Calculated properties

| Crystal | Space group | Case | Method | Specific surface energy [J/m^2] |
|---|---|---|---|---|
| L12 MgAg₃ | #221 | (111) facet, d_slab = 9.4 Å | r²SCAN | 0.93 |
| trigonal Sn₃SeTe₂ | #164 | (10-10) facet, d_slab = 7.6 Å | PBEsol | 0.37 |